First-principles data

Within DFT-HSE06, Ga substituting for Sn in ZrPt6Sn in P4/mmm (1 in 4) is found to have a near-Fermi-level density of states (DOS, window half-width ≈ 0.4 eV) of 0.279 states/eV per atom.

Within DFT-r2SCAN, antiperovskite Co3SnC is found to have a near-Fermi-level density of states (DOS, window half-width ≈ 0.4 eV) of 0.458 states/eV per atom, an electron spin polarization in an energy window around EF of -32.93 % and a maximum site-projected spin moment of 1.002 Bohr magnetons.

Al substituting for As (Al(As)) (next to 3 Pd and 6 Zr) in As1 Pd1 Zr1 in P31m (1 out of 9) was studied in MS-B86bl (remark: doubtful: the average over energy may be far from the value at the Fermi level itself, and can even change the other way), where its near-Fermi-level density of states (DOS, window half-width ≈ 0.4 eV) equals 0.558 states/eV per atom.

Within DFT-HSE06, Cr substituting for Fe (Cr(Fe)) in Ca1 Fe1 Mn1 Si2 in I-4m2 (1 out of 5) (remark: doubtful: the cells may be in different spin or electronic states, so their differences needn't come from the stated change) is found to have a near-Fermi-level density of states (DOS, window half-width ≈ 0.4 eV) of 0.315 states/eV per atom, an electron spin polarization in an energy window around EF of 21.82 %, a net μ_spin per cell of 31.71 Bohr magnetons and a maximum site-projected spin moment of 3.659 Bohr magnetons.